[r²SCAN] Y₃WO₆(BO₃) [P6₃, No. 173]: bulk modulus B0 = 126 GPa
[r2SCAN+U] Ca2MnZrO6 [P21/c]: bulk modulus B0 = 180 GPa
[r2SCAN+rVV10] Ga₂BiSb [I-42d, No. 122]: bulk modulus B0 = 50 GPa
[r²SCAN] CaMg2AsN [P4/mmm]: bulk modulus B0 = 83 GPa
[r²SCAN] RbLi6TaO6 [R-3m]: bulk modulus B0 = 102 GPa
[r²SCAN] SrGa2B2O7 [Cmcm]: bulk modulus B0 = 92 GPa
[r²SCAN] Zr₂Co₃Ga [P6₃/mmc, No. 194]: bulk modulus B0 = 144 GPa
[r²SCAN] IrPSe [Pca21]: bulk modulus B0 = 183 GPa
[r²SCAN] HoCuIn [P-62m, No. 189]: bulk modulus B0 = 86 GPa
[r²SCAN] Ti₆CuZn₅ [Cmmm, No. 65]: bulk modulus B0 = 120 GPa
[r²SCAN] SrSnB₂S₆ [R-3, No. 148]: bulk modulus B0 = 51 GPa
[r²SCAN] eta-W₃Fe₃C: bulk modulus B0 = 254 GPa